DFT results

Task: estimate the r2SCAN result for Li2PaPuO6 (space group #148).
Answer: magnetisation 0.27 T

Task: estimate the r2SCAN result for SrEuTl2 (space group P4/mmm).
Answer: reflectance (450 nm) 62 %, reflectance (550 nm) 60 %, reflectance (633 nm) 62 % and reflectance (650 nm) 62 %